DFT results

At the rev-vdW-DF2 level, the CCHC(CC)CHCHCC/Ru(0001) adsorption system shows a d_min(C–Ru), adsorbate C to surface Ru of 1.97 Å and a longest C-C bond length in the adsorbate of 1.48 Å.